Simulation summary

r2SCAN+rVV10 gives FrGdZnS3 (Cmcm) an electron density of states mass of 2.1 m_e, an effective density of conduction states at 300 K of 7.9e+19 per cm³, a distance to the next conduction band of its spin of 0.02 eV, a hole mass of 1.2 m_e, a hole density of states mass of 2.1 m_e and an effective density of valence states at 300 K of 7.6e+19 per cm³.
r2SCAN meta-GGA predicts that GeV4S8 (I-4m2) has a band centre from the valence band top (filled shells, S 3p) of -3.53 eV.